{"compound": "α-NaOH", "space_group": "Cmcm", "system": "n-type carriers", "method": "r2SCAN + SOC", "maximum PF/τ at room temperature [×10¹⁰ W/(m K² s)]": 3.0, "maximum PF/τ at 600 K [×10¹⁰ W/(m K² s)]": 8.2, "maximum PF/τ at 900 K [×10¹⁰ W/(m K² s)]": 15}
{"compound": "aluminate sodalite Ca4Al6O12Te", "method": "DFT (r2SCAN)", "elastic stiffness constant C11 [GPa]": 122, "elastic stiffness constant C12 [GPa]": 80.0, "elastic stiffness constant C44 [GPa]": 39.6}
{"compound": "HfCu2P2", "space_group": "P-3m1", "method": "r2SCAN + SOC", "remark": "The undoped crystal's own electrons and holes change the coefficient by 10 μV/K or more up to 10²¹ per cm³ at 300 K, up to 10²¹ at 600 K and up to 10²¹ at 900 K, and the second set's often at heavier doping and lower temperature too. Those values, of which some even have their sign reversed, hang on the overlap, and on giving electrons and holes the same relaxation time. r2SCAN can close a real gap", "intrinsic carrier concentration at room temperature [cm^-3]": 6.2e+20, "intrinsic carrier concentration at 600 K [cm^-3]": 6.5e+20, "intrinsic carrier concentration at 900 K [cm^-3]": 7.1e+20}
{"compound": "ullmannite-type PdSbS", "method": "DFT (r2SCAN)", "bulk resistivity at room temperature [μΩ-cm]": 47}
{"compound": "GaAlSe3", "space_group": "Cc", "system": "hole transport", "method": "HSE06 + SOC", "S (900 K, doping 1e+18 cm⁻³) [μV/K]": 724, "S (900 K, doping 1e+19 cm⁻³) [μV/K]": 526, "S (900 K, doping 1e+20 cm⁻³) [μV/K]": 329, "S (900 K, doping 1e+21 cm⁻³) [μV/K]": 143}
{"compound": "KSnAs", "space_group": "P63mc", "method": "r2SCAN+rVV10", "mean K on-site force constant [N/m]": 31, "mean Sn on-site force constant [N/m]": 112, "mean As on-site force constant [N/m]": 115}
{"compound": "Hg2SnSiP4", "space_group": "I-4", "method": "DFT (r2SCAN)", "remark": "without LO-TO splitting", "ω_max(Γ) [cm^-1]": 450}
{"compound": "K5Te3", "space_group": "I4/m", "method": "r2SCAN+rVV10", "frequency-pressure slope of the highest phonon mode [cm-1/GPa]": 11.2, "mode Grüneisen parameter of the highest-frequency phonon": 1.12, "lowest Grüneisen parameter among modes from 50 cm-1 upward": 0.0, "bulk modulus [GPa]": 18}
{"compound": "MnRhAs", "space_group": "P-62m", "method": "DFT (r2SCAN)", "average linear coefficient of thermal expansion (CTE) at 100 K [ppm/°C]": 9.6, "average linear coefficient of thermal expansion (CTE) at 200 K [ppm/°C]": 12.8, "average linear coefficient of thermal expansion (CTE) at room temperature [ppm/°C]": 13.6, "average linear coefficient of thermal expansion (CTE) at 400 K [ppm/°C]": 13.9, "average linear coefficient of thermal expansion (CTE) at 500 K [ppm/°C]": 14.1, "average linear coefficient of thermal expansion (CTE) at 700 K [ppm/°C]": 14.3}
{"compound": "ZrW2O8", "space_group": "P-3m1", "system": "hole transport", "method": "HSE06 + SOC", "S (900 K, doping 1e+18 cm⁻³) [μV/K]": 882, "S (900 K, doping 1e+19 cm⁻³) [μV/K]": 684, "S (900 K, doping 1e+20 cm⁻³) [μV/K]": 485, "S (900 K, doping 1e+21 cm⁻³) [μV/K]": 287}
{"compound": "Ti5Se4", "space_group": "I4/m", "method": "DFT (r2SCAN)", "mean Ti on-site force constant [N/m]": 148, "mean Se on-site force constant [N/m]": 144}
{"compound": "Ba4P2O", "space_group": "Cmce", "method": "r2SCAN + SOC", "remark": "The undoped crystal's own electrons and holes change the coefficient by 10 μV/K or more up to 10¹⁸ per cm³ at 900 K, and the second set's often at heavier doping and lower temperature too. Those values hang on the gap, and on giving electrons and holes the same relaxation time. r2SCAN usually makes a gap too narrow. HSE06 gives these bands a gap of 1.58 eV", "intrinsic carrier concentration at 900 K [cm^-3]": 7.8e+16}
{"compound": "Ca3SnSe4", "space_group": "P4/mmm", "system": "at 300 K", "method": "r2SCAN+rVV10", "v_median of heat carriers along the axis of largest κ [km/s]": 1.7, "κ-weighted median phonon lifetime for transport along the most conductive direction [ps]": 4.6}
{"compound": "chalcopyrite CuInSe2", "space_group": "I-42d", "method": "r2SCAN + SOC", "remark": "The undoped crystal's own electrons and holes change the coefficient by 10 μV/K or more up to 10¹⁹ per cm³ at 300 K, up to 10²⁰ at 600 K and up to 10²⁰ at 900 K, and the second set's often at heavier doping and lower temperature too. Those values, of which some even have their sign reversed, hang on the gap, and on giving electrons and holes the same relaxation time. r2SCAN can close a real gap", "intrinsic Seebeck coefficient at room temperature [μV/K]": -64, "intrinsic Seebeck coefficient at 600 K [μV/K]": -66, "intrinsic Seebeck coefficient at 900 K [μV/K]": -58}
{"compound": "SrAu4Cd2", "space_group": "I4/mmm", "method": "DFT (r2SCAN)", "bulk resistivity at room temperature [μΩ-cm]": 14}
{"compound": "ε-CoSi", "system": "for T = 600 K", "method": "DFT (r2SCAN)", "frequency ω at which the normalized cumulative κL reaches 50% [cm^-1]": 127, "frequency ω at which the normalized cumulative κL reaches 90% [cm^-1]": 247}
{"compound": "BiSbTe3", "space_group": "P21/m", "method": "r2SCAN and r2SCAN+rVV10", "maximum polar LO phonon wavenumber [cm^-1]": 171}
{"compound": "Gd6IrO12", "space_group": "R-3", "system": "for T = 600 K", "method": "DFT (r2SCAN)", "50% thermal conductivity accumulation frequency at 100 nm grain size [cm^-1]": 56, "90% thermal conductivity accumulation frequency at 100 nm grain size [cm^-1]": 207}
{"compound": "TbH2Br", "space_group": "R-3m", "method": "r2SCAN+rVV10", "single-axis rms displacement u_rms (Tb, 298 K) [Å]": 0.080, "single-axis rms displacement u_rms (H, 298 K) [Å]": 0.151, "single-axis rms displacement u_rms (Br, 298 K) [Å]": 0.098}
{"compound": "K2Sb4O11", "space_group": "C2/m", "method": "DFT (r2SCAN)", "vibrational Helmholtz energy A_vib at 50 K [meV per atom]": 68, "vibrational Helmholtz energy A_vib at 100 K [meV per atom]": 65, "vibrational Helmholtz energy A_vib at 200 K [meV per atom]": 54, "vibrational Helmholtz energy A_vib at 298 K [meV per atom]": 35, "vibrational Helmholtz energy A_vib at 600 K [meV per atom]": -57, "vibrational Helmholtz energy A_vib at 1000 K [meV per atom]": -234}
{"compound": "SrBr2·H2O", "space_group": "Pnma", "method": "DFT (r2SCAN)", "r.m.s. amplitude of vibration of strontium parallel to the a axis at 298 K [Å]": 0.162, "u_rms(Sr) along b at 298 K [Å]": 0.108, "u_rms,∥c(Sr, 298 K) [Å]": 0.149, "r.m.s. amplitude of vibration of oxygen parallel to the a axis at 298 K [Å]": 0.136, "u_rms(O) along b at 298 K [Å]": 0.149, "u_rms,∥c(O, 298 K) [Å]": 0.144}
{"compound": "CsSmMnSe3", "space_group": "Cmcm", "method": "r2SCAN+rVV10", "r.m.s. amplitude of vibration of manganese parallel to the a axis at 298 K [Å]": 0.108, "u_rms(Mn) along b at 298 K [Å]": 0.134, "u_rms,∥c(Mn, 298 K) [Å]": 0.102, "r.m.s. amplitude of vibration of selenium parallel to the a axis at 298 K [Å]": 0.107, "u_rms(Se) along b at 298 K [Å]": 0.120, "u_rms,∥c(Se, 298 K) [Å]": 0.107}
{"compound": "VFe4AlSi2", "space_group": "R-3m", "system": "n-type carriers", "method": "r2SCAN + SOC", "remark": "The undoped crystal's own electrons and holes change the coefficient by 10 μV/K or more up to 10¹⁹ per cm³ at 600 K and up to 10²⁰ at 900 K, and the second set's often at heavier doping and lower temperature too. Those values, of which some even have their sign reversed, hang on the gap, and on giving electrons and holes the same relaxation time", "maximum PF/τ at room temperature [×10¹⁰ W/(m K² s)]": 39, "maximum PF/τ at 600 K [×10¹⁰ W/(m K² s)]": 47, "maximum PF/τ at 900 K [×10¹⁰ W/(m K² s)]": 45}
{"compound": "MgTiNi2Sb2", "space_group": "I-42d", "system": "for T = 300 K", "method": "DFT (r2SCAN)", "50% thermal conductivity accumulation frequency at 100 nm grain size [cm^-1]": 88, "90% thermal conductivity accumulation frequency at 100 nm grain size [cm^-1]": 131}
{"compound": "CdAl4P4Se", "space_group": "R3m", "system": "hole transport", "method": "r2SCAN + SOC", "S (300 K, doping 1e+18 cm⁻³) [μV/K]": 466, "S (300 K, doping 1e+19 cm⁻³) [μV/K]": 270, "S (300 K, doping 1e+20 cm⁻³) [μV/K]": 97, "S (300 K, doping 1e+21 cm⁻³) [μV/K]": 43}
{"compound": "AgMgGaTe3", "space_group": "Cm", "method": "HSE06 + SOC", "intrinsic carrier concentration at 600 K [cm^-3]": 2.3e+15, "intrinsic carrier concentration at 900 K [cm^-3]": 1.3e+17}
{"compound": "ZnBeO2", "space_group": "I-42d", "system": "at 300 K", "method": "DFT (r2SCAN)", "50% thermal conductivity accumulation frequency at 100 nm grain size [cm^-1]": 107, "90% thermal conductivity accumulation frequency at 100 nm grain size [cm^-1]": 450}
{"compound": "AlTe", "space_group": "C2/m", "system": "for T = 600 K", "method": "r2SCAN+rVV10", "lattice thermal conductivity along the a axis within a single 100 nm grain [W/(m K)]": 0.64, "grain-interior phonon thermal conductivity parallel to b at 100 nm grain size [W/(m K)]": 4.0, "phonon thermal conductivity in the c direction inside one 100 nm grain [W/(m K)]": 0.84}
{"compound": "Zr3O", "space_group": "R-3c", "system": "at 300 K", "method": "DFT (r2SCAN)", "median phonon mean free path for heat conduction [nm]": 40, "median vg of heat-carrying phonons [km/s]": 2.7, "median lifetime of heat-carrying phonons [ps]": 16}
{"compound": "Li3In2(PO4)3", "space_group": "R-3", "system": "hole transport", "method": "r2SCAN + SOC", "remark": "The holes are so heavy that they may hop rather than move in bands, which the calculation assumes", "S (300 K, doping 1e+18 cm⁻³) [μV/K]": 748, "S (300 K, doping 1e+19 cm⁻³) [μV/K]": 550, "S (300 K, doping 1e+20 cm⁻³) [μV/K]": 352, "S (300 K, doping 1e+21 cm⁻³) [μV/K]": 154}
{"compound": "LaMoN3", "space_group": "R3c", "system": "at 600 K", "method": "DFT (r2SCAN)", "phonon thermal conductivity [W/(m K)]": 2.9, "lattice thermal conductivity κ_pure of isotopically pure material [W/(m K)]": 3.0, "lattice contribution to the thermal conductivity with 100 nm grains [W/(m K)]": 2.6, "phonon thermal diffusivity [mm²/s]": 1.0, "volumetric heat capacity at constant volume [MJ/(m³ K)]": 2.91, "heat-capacity-weighted mean anharmonic linewidth relative to frequency (%)": 5.4}
{"compound": "CaNbF7", "space_group": "P21/m", "system": "hole transport", "method": "r2SCAN + SOC", "maximum PF/τ at room temperature [×10¹⁰ W/(m K² s)]": 8.8, "maximum PF/τ at 600 K [×10¹⁰ W/(m K² s)]": 15, "maximum PF/τ at 900 K [×10¹⁰ W/(m K² s)]": 16}